Computed values

| Crystal | Symmetry | Case | Method | Remark | Result |
|---|---|---|---|---|---|
| OH-terminated amorphous Al2O3 (7.2 OH nm⁻²) | - | surface O atom (bonded to H and 2 Al; donating an H bond to O; 2.5 Å below the adsorbate-free surface's top heavy atom) beside intact adsorbed HfF4, coverage 0.90 × 10¹⁴ cm⁻² | r2SCAN on r2SCAN+rVV10 geometries | one small patch, and a learned potential made the glass; the surface is metastable, as it has a lower form; a bond of the surface opens | Bader charge of O (ground state) -1.56 e; Bader charge of O (with the core hole, counting its charge) -0.92 e |
| bare a-InGaZnO4 surface | - | surface O atom (bonded to Ga, and to Al of the adsorbate; 0.4 Å below the adsorbate-free surface's top heavy atom) beside the adsorbed product of the step AlMe2* → AlMe* + Me* (earlier: AlMe3 monomer dissociates at its bond to Me), coverage 0.86 × 10¹⁴ cm⁻² | r2SCAN on r2SCAN+rVV10 geometries | one small patch, and a learned potential made the glass; the product may have lower forms | Bader charge of O (ground state) -1.46 e; Bader charge of O (with the core hole, counting its charge) -0.82 e |
| α-cristobalite SiO2 (101) with silanol number αOH = 4.9 nm⁻² (single silanols) | - | O atom (in C8H14HfNO; bonded to C and Hf; accepting an H bond from O) of the adsorbed product of the step O-Hf(C5H5)(NMe2)2* + MeOH → O-Hf(C5H5)(NMe2)(OMe)* + HNMe2 (earlier: HfCp(NMe2)3 binds at O-H and loses NMe2 as HNMe2), coverage 0.61 × 10¹⁴ cm⁻² | r2SCAN on r2SCAN+rVV10 geometries | the product may have lower forms | Bader charge of O (ground state) -1.21 e; Bader charge of O (with the core hole, counting its charge) -0.70 e; adsorbate's gain of Bader electrons with the core hole (which overstates the charge transfer) 0.12 |
| amorphous HfO2 with 6.7 OH per nm² | - | surface O atom (bonded to H and Hf, and to C of the adsorbate; donating an H bond to O; 0.3 Å below the adsorbate-free surface's top heavy atom) beside intact adsorbed acetone, coverage 0.84 per nm² | r2SCAN on r2SCAN+rVV10 geometries | one small patch, and a learned potential made the glass; a bond of the surface opens | Bader charge of O (ground state) -1.20 e; Bader charge of O (with the core hole, counting its charge) -0.80 e |
| 2×1-reconstructed Si(100) slab with both atoms of every dimer singly F-terminated | - | O atom (in CO; bonded to C) of reacted CO (inserted into a surface Si-Si bond), coverage 0.85 × 10¹⁴ cm⁻² | r2SCAN on r2SCAN+rVV10 geometries | other products may be lower; less sure, as electrons probably drifted into a level that the hole pulls down | Bader charge of O (with the core hole, counting its charge) -0.65 e; adsorbate's gain of Bader electrons with the core hole (which overstates the charge transfer) 0.75 |
| ordered Hf0.5Zr0.5O2 | Pc | Si_Hf-O_i complex, polar orthorhombic structure, (001) planes alternately Hf and Zr, total charge -2, occupying the O positions bonded to 2 Hf (d = 2.04–2.13 Å) plus 1 Zr (d = 2.17 Å) and to 2 Zr (d = 2.03–2.16 Å) plus 1 Hf (d = 2.13 Å) | r²SCAN | - | Bader charge of O (one atom 4.0 Å from the defect's centre) -1.28 e; Bader charge of O (mean over 2 atoms 4.1 Å from the defect's centre) -1.31 e; Bader charge of Hf (one atom 4.6 Å from the defect's centre) 2.65 e; Bader charge of O (one atom 4.7 Å from the defect's centre) -1.30 e; Bader charge of Zr (one atom 5.0 Å from the defect's centre) 2.65 e |
| cubic In2O3 | - | Al_In-Si_In complex, charge +1, on the In site with 6 O at 2.18 Å and the In site with 6 O at 2.13 to 2.23 Å, atom: O with 1 Si at 1.69 Å and 2 In at 2.36 to 2.47 Å, 1.7 Å from the defect | r²SCAN | - | Bader charge of O (ground state) -1.49 e; change in the Bader charge of O (from the perfect crystal) -0.20 e |
| Mo(110) with one threefold-site O atom per two top-layer Mo atoms (2×1 periodicity) | - | O atom (in C2H5O; bonded to C, and to 3 Mo of the surface) of reacted Si(OEt)4 (split into C6H15O3Si (on Mo and O) and C2H5O (on Mo)), coverage 0.89 × 10¹⁴ cm⁻² | r2SCAN on r2SCAN+rVV10 geometries | other products may be lower | Bader charge of O (ground state) -1.15 e; Bader charge of O (with the core hole, counting its charge) -0.74 e; adsorbate's gain of Bader electrons with the core hole (which overstates the charge transfer) 0.50 |
| monoclinic ZrO2 | - | Mg_Zr center, charge -2, atom: O with 2 Zr at 2.00 to 2.09 Å and 1 Mg at 2.08 Å, 2.1 Å from the defect | r²SCAN | - | Bader charge of O (ground state) -1.32 e; change in the Bader charge of O (from the perfect crystal) -0.02 e |